crystal; space group; functional; magnetization M [μB per atom]
Sc₄Ni₃Si; Amm2, No. 38; r²SCAN; 0.0
AlAsO₃; Pnma, No. 62; HSE06; 0.0
CaCu₃Ni₄O₁₂; Im-3, No. 204; r²SCAN; 0.1
BaCu2S2; I4/mmm; r²SCAN; 0.0
Sr₂GaSbS₅; Pnma, No. 62; r²SCAN+rVV10; 0.0
TlY(BO₃)₂; R-3, No. 148; HSE06; 0.0
brizziite (NaSbO₃); -; r²SCAN+rVV10; 0.0
LaThCo4; R3m; r²SCAN; 0.0
Pd₂P₂O₇; C2/c, No. 15; r²SCAN; 0.0
BaSr₂O₃; P-3m1, No. 164; r²SCAN; 0.0
wurtzite CdS; -; r²SCAN; 0.0
MgZnSi₂As₄; I-4, No. 82; r²SCAN; 0.0